Simulation summary

Formula  Space group  System  experimental value  Theory  Remark  Result
rhombohedral BSF  R3m  -  -  PET-MAD-S 1.6+D3(BJ) (machine-learned potential)  -  κ_l,avg (300 K) 22.52 W/(m K); lattice thermal conductivity perpendicular to the c axis at 300 K 32.60 W/(m K); lattice thermal conductivity parallel to c (300 K) 2.370 W/(m K); lattice thermal conductivity (κ_xx + κ_yy + κ_zz)/3 at 300 K with one isotope per element 22.99 W/(m K)
wurtzite BeSe  P63mc  -  -  r2SCAN meta-GGA  -  κ_l,avg (300 K) 82.78 W/(m K); lattice thermal conductivity perpendicular to the c axis at 300 K 83.45 W/(m K); lattice thermal conductivity parallel to c (300 K) 81.45 W/(m K); lattice thermal conductivity (κ_xx + κ_yy + κ_zz)/3 at 300 K with one isotope per element 192.0 W/(m K)
B3 AlSb  -  at 2 GPa  AlSb (F-43m) at ambient pressure: thermal conductivity 0.6 W/(cm K) (298 K, lattice part)  DFT (PBEsol)  -  κ_l,avg (300 K) 40.50 W/(m K); lattice thermal conductivity (κ_xx + κ_yy + κ_zz)/3 at 300 K with one isotope per element 41.41 W/(m K)
2H-AlP  -  -  AlP (F-43m): thermal conductivity 0.9 W/(cm K), or 90 W/(m K) (300 K); AlP (zincblende, F-43m): thermal conductivity 0.9 W/(cm K), thermal conductivity 90 W/(m K) (298 K)  DFT (PBEsol)  -  κ_l,avg (300 K) 74.93 W/(m K); lattice thermal conductivity perpendicular to the c axis at 300 K 75.63 W/(m K); lattice thermal conductivity parallel to c (300 K) 73.53 W/(m K); lattice thermal conductivity (κ_xx + κ_yy + κ_zz)/3 at 300 K with one isotope per element 74.93 W/(m K)
rhombohedral MgSnSbBi  R3m  -  -  r2SCAN meta-GGA  doubtful; metallic, and in good metals electrons carry most of the heat; the lattice part leaves out scattering by electrons, so may be too high  κ_l,avg (300 K) 2.547 W/(m K); lattice thermal conductivity perpendicular to the c axis at 300 K 2.778 W/(m K); lattice thermal conductivity parallel to c (300 K) 2.083 W/(m K); lattice thermal conductivity (κ_xx + κ_yy + κ_zz)/3 at 300 K with one isotope per element 2.562 W/(m K)
KGaSi  P-6m2  -  -  r2SCAN meta-GGA  doubtful: two programs disagree under PBEsol  κ_l,avg (300 K) 9.289 W/(m K); lattice thermal conductivity perpendicular to the c axis at 300 K 12.62 W/(m K); lattice thermal conductivity parallel to c (300 K) 2.618 W/(m K); lattice thermal conductivity (κ_xx + κ_yy + κ_zz)/3 at 300 K with one isotope per element 9.950 W/(m K)
tetragonal intermetallic LiSrBi  P4/nmm  -  -  r2SCAN meta-GGA  -  κ_l,avg (300 K) 3.611 W/(m K); lattice thermal conductivity perpendicular to the c axis at 300 K 4.051 W/(m K); lattice thermal conductivity parallel to c (300 K) 2.730 W/(m K); lattice thermal conductivity (κ_xx + κ_yy + κ_zz)/3 at 300 K with one isotope per element 3.667 W/(m K)
orthorhombic ordered Ga0.25Al0.75N  Amm2  -1.5% biaxial strain in the (001) plane  -  PET-OMAD-S (machine-learned potential)  -  κ_l,avg (300 K) 128.9 W/(m K); lattice thermal conductivity (κ_xx + κ_yy + κ_zz)/3 at 300 K with one isotope per element 135.1 W/(m K)